With DFT-r2SCAN, we obtain for Ca2NiRhN2 (Pmmm) a C11 of 290 GPa, a C12 of 66.7 GPa, a C13 of 54.9 GPa, a C22 of 387 GPa, a C23 of 52.8 GPa and a C33 of 133 GPa.

With DFT-r2SCAN, we obtain for IrV2C (No. 194) a shear modulus G of 160 GPa, a Young's modulus (Y) of 405 GPa, a Poisson's coefficient ν of 0.27, a D_calc of 11.2 g cm⁻³, a bulk modulus −V(∂P/∂V) of 292 GPa and a universal anisotropy index A^U of 0.07.